| Crystal | Space group | Theory | ΔHf [eV per atom] | observed |
|---|---|---|---|---|
| CdAsP | I212121 | DFT-LDA | 0.0 | - |
| Sc3GaN | Pm-3m | SevenNet-0 (machine-learned potential) | -1.2 | - |
| Sr2H2BrI | P4mm | GGA-PBEsol | -1.4 | - |
| Mg4S2SeTe | Cm | GGA-PBEsol | -1.2 | - |
| CsK2Tl3I6 | Cm | r²SCAN | -1.3 | - |
| Mg2Cu3As | R-3m | HSE | -0.2 | - |
| Cs2ZrCl6 | P-3m1 | PET-OMAD-S (machine-learned potential) | -2.1 | Cs2ZrCl6 (Fm-3m): formation enthalpy -1992 kJ/mol (298 K) |
| Sc4PdAu3Ag4 | Imm2 | SevenNet-l3i5 (machine-learned potential) | -0.6 | - |
| Ca2RhCuGa | Imm2 | PET-OMat-S (machine-learned potential) | -0.5 | - |
| PbSnSSe | Cm | DFT-LDA | -0.5 | - |
| LiMoOsIn | F-43m | RPA@r2SCAN | 0.0 | - |
| AuIn2Pd2Sb | R-3m | GGA-PBEsol | -0.3 | - |